Compound, Space group, Case, Method, Remark, ⁹¹Zr Fermi contact term A_iso [MHz]
monoclinic ZrO2, P2_1/c, "pair made of scandium at the zirconium position and a vacant oxygen site (Sc_Zr–Va_O), charge +2, spin 1/2, on the O site with 3 Zr at a mean 2.09 Å, about C1 symmetry, nucleus: Zr with 7 O at 2.04 to 2.28 Å, 4.66 Å from the atom with the most spin", r²SCAN on HSE06 geometries, the isotropic part is numerically unsure by about 3 MHz; the isotropic part lacks core polarization; in a test radical the isotropic part was over 25% off the all-electron value, -3.44